Calculated properties

According to r²SCAN-D4//ωB97X-D3(BJ), the removal of SiH$_{3}$ from gaseous Mg(SiH$_{3}$)Cl to leave MgCl (remark: not checked against measurements) has a D_0 of 2.32 eV.

At the r²SCAN-D4//ωB97X-D3(BJ) level, electron-impact dissociative attachment of RuOBr$_{4}$ gas forming RuBr$_{4}$ and O⁻ (remark: not checked against measurements) shows a thermochemical onset at 0 K of 2.15 eV.

According to ωB97M-V//ωB97X-D3(BJ), gaseous NEt (name: ethylnitrene) has a N 2p character of the orbital vacated on vertical ionization of 76 %, a C 2p character of the orbital vacated on vertical ionization of 15 %, a H 1s character of the orbital vacated on vertical ionization of 7 % and a √⟨r²⟩ of the orbital emptied upon vertical ionization of 1.4 Å.

At the PBE0-D4//rev-vdW-DF2 level, the sublimation of solid CdCl$_{2}$ to gaseous CdCl$_{2}$ (layered structure, space group R-3m, 1 formula unit per primitive cell) (remark: the same calculation in rev-vdW-DF2 missed its lab check on differences between like compounds) shows a static-lattice sublimation energy of 177.8 kJ mol⁻¹, a ΔH$_{sub}$(298 K) of 174.3 kJ mol⁻¹ and a static sublimation energy (D4 dispersion term only) of 59.5 kJ mol⁻¹.

At the rev-vdW-DF2 level, MoOI adsorbed on Mo/Si-terminated tetragonal MoSi2(110) (remark: this method missed its lab check on binding energies) shows a Gibbs adsorption energy within the harmonic approximation at 200 °C and 10 Pa of -4.15 eV, a Gibbs adsorption energy within the harmonic approximation at 300 °C and 10 Pa of -3.85 eV and a Gibbs adsorption energy within the harmonic approximation at 400 °C and 10 Pa of -3.55 eV.

At the r²SCAN-D4//ωB97X-D3(BJ) level, the gas-phase dissociative electron attachment e⁻ + YH(vinyl)2 → Y(vinyl)2 + H⁻ (remark: not checked against measurements) shows a thermochemical onset at 0 K of 2.33 eV.

At the optB88-vdW//rev-vdW-DF2 level, C$_{2}$H$_{4}$* on Ru(10$\bar{1}$1) (remark: the same calculation in rev-vdW-DF2 missed its lab check on binding energies) shows a Gibbs adsorption energy within the harmonic approximation at 200 °C and 10 Pa of -0.32 eV, a Gibbs adsorption energy within the harmonic approximation at 300 °C and 10 Pa of -0.06 eV and a Gibbs adsorption energy within the harmonic approximation at 400 °C and 10 Pa of 0.19 eV.

According to transition-state theory on r²SCAN-D4//PBE0-D3(BJ), the gas-phase reaction Ti(tBu)(OMe)3 → TiH(OMe)3 + Me2C=CH2 (remark: not checked against measurements) has a log10 of the high-pressure-limit unimolecular rate constant k∞ in s⁻¹ at 200 °C of -3.1, a log10 of the high-pressure-limit unimolecular rate constant k∞ in s⁻¹ at 300 °C of -0.2 and a log10 of the high-pressure-limit unimolecular rate constant k∞ in s⁻¹ at 400 °C of 1.8.

According to scalar-relativistic CCSD(T), an isolated system of one neutral hydrogen atom and one neutral silicon atom (lowest-energy state found, zero impact parameter, as a function of c.m. collision energy) (remark: not checked against measurements) has a closest-approach distance at 1000 eV of 0.1094 Å.

At the CCSD(T)//ωB97X-D3(BJ) level, the gas-phase dissociative electron attachment e⁻ + Si(allyl)H3 → Si(allyl)H2⁻ (rearranged) + H (remark: not checked against measurements) shows a thermochemical onset at 0 K of 2.51 eV.

At the harmonic transition-state theory on RPBE//rev-vdW-DF2 level, the reaction Al(dmap)(CH3)* → Al(CH3)* + dmap* on Al-terminated θ-CuAl2(001) (dmap: 1-dimethylamino-2-propoxide) (remark: the surface itself rearranges) shows a log10(k$_{1}$/s⁻¹), forward step, T = 200 °C of 2.9, a log10(k$_{1}$/s⁻¹), forward step, T = 300 °C of 4.6, a log10(k$_{1}$/s⁻¹), forward step, T = 400 °C of 5.8 and a log10 k$_{b}$ (s⁻¹ per site, unit coverages) at 300 °C of 6.8.

At the CCSD(T)//ωB97X-D3(BJ) level, electron-impact dissociative attachment of NH$_{2}$Cl gas forming NH$_{2}$ and Cl⁻ (remark: not checked against measurements) shows a thermochemical onset at 0 K of -1.01 eV.